Computed values

With GGA-PBE, we obtain for a neutral O monovacancy in GeN2OSi [No. 4] (30-atom cell, μ_i = μ_i(pure element)) (remark: doubtful: it includes the strain energy of another functional's geometry) a defect formation enthalpy ΔH_f of 3.84 eV.